{"formula": "Rb2AgCuCl4", "sg": "Fddd", "xc": "r²SCAN+rVV10", "average Bader volume per Rb atom [Å^3]": 29.2, "average Bader volume per Ag atom [Å^3]": 21.2, "average Bader volume per Cu atom [Å^3]": 14.0, "average Bader volume per Cl atom [Å^3]": 31.7}
{"formula": "Rb4MnF6", "sg": "R-3c", "xc": "r²SCAN+U", "electron effective mass in the ab plane [m0]": 0.51, "electron effective mass m_e* along the c direction [m0]": 0.52}
{"formula": "Pd2Ag3Au6", "sg": "C2/m", "xc": "DFT (r2SCAN)", "average partial charge on palladium by Bader partitioning [e]": 0.00, "average partial charge on silver by Bader partitioning [e]": 0.25, "average partial charge on gold by Bader partitioning [e]": -0.13}
{"formula": "CaMg2Cu4", "sg": "I4/mmm", "xc": "DFT (r2SCAN)", "theoretical density [g/cm^3]": 4.84}
{"formula": "cubic perovskite SrNbO3", "sg": "Pm-3m", "xc": "DFT (r2SCAN)", "Sr-site V_zz [×10²¹ V/m²]": 0.00, "Nb-site V_zz [×10²¹ V/m²]": 0.00, "O-site V_zz [×10²¹ V/m²]": -0.46, "O-site field-gradient asymmetry parameter": 0.00, "absolute value of the nuclear quadrupole coupling constant of oxygen [MHz]": 0.288, "highest-frequency O NQR line [MHz]": 0.086}
{"formula": "Li2CuCoF6", "sg": "P21/c", "xc": "r²SCAN+U", "magnetic moment per atom [μB per atom]": 0.0}
{"formula": "Ba3InRhO6", "sg": "R-3c", "xc": "DFT (r2SCAN)", "average partial charge on barium by Bader partitioning [e]": 1.54, "average partial charge on indium by Bader partitioning [e]": 1.79, "average partial charge on rhodium by Bader partitioning [e]": 1.22, "average partial charge on oxygen by Bader partitioning [e]": -1.27}
{"formula": "K2Cr4O13", "sg": "Pc", "xc": "r²SCAN shifted to the HSE06 gap", "n_∞": 1.98, "electronic dielectric constant": 3.93, "refractive index n (λ = 589 nm)": 2.07, "optical anisotropy Δn in the long-wavelength limit": 0.064, "birefringence Δn at 589 nm": 0.071, "Abbe value": 15}
{"formula": "Sc5CS4", "sg": "I4/mmm", "xc": "DFT (r2SCAN)", "ε′(633 nm)": 1.8, "optical dielectric constant (imaginary part, 633 nm)": 5.3}
{"formula": "Li2PdH5", "sg": "Cmcm", "xc": "DFT (r2SCAN)", "number of 4d electrons per palladium atom in filled states": 9.1, "occupied Pd 4d band center relative to the Fermi level [eV]": -5.12, "number of 1s electrons per hydrogen atom in filled states": 1.3, "occupied H 1s band center relative to the Fermi level [eV]": -5.35}
{"formula": "Co-1212 (Sr2YCu2CoO7)", "xc": "r²SCAN+U", "bulk modulus B_0 [GPa]": 128}
{"formula": "La2Pt4Ga3P", "sg": "P-4m2", "xc": "DFT (r2SCAN)", "absorption cross section per unit volume of a small sphere in water from 400 to 700 nm [μm²/μm³]": 22, "absorption cross section per unit volume of a small sphere in water from 700 to 1350 nm [μm²/μm³]": 5.8}
{"formula": "CeNiSiH2", "sg": "P63/mmc", "xc": "DFT (r2SCAN)", "volume per atom [A^3/atom]": 12}
{"formula": "Bi2MgSe4", "sg": "R-3m", "xc": "r²SCAN + SOC", "r2SCAN gap with SOC [eV]": 0.38}
{"formula": "Ca3RhCu3", "sg": "C2/m", "xc": "DFT (r2SCAN)", "number of 4d electrons per rhodium atom in filled states": 8.9, "occupied Rh 4d band center relative to the Fermi level [eV]": -1.85, "number of 3d electrons per copper atom in filled states": 9.8, "occupied Cu 3d band center relative to the Fermi level [eV]": -2.93}
{"formula": "HfNi2Ir", "sg": "P4/mmm", "xc": "DFT (r2SCAN)", "reflectance (λ = 450 nm) [%]": 63, "reflectance (λ = 550 nm) [%]": 59, "reflectance (λ = 633 nm) [%]": 56, "reflectance (λ = 650 nm) [%]": 56}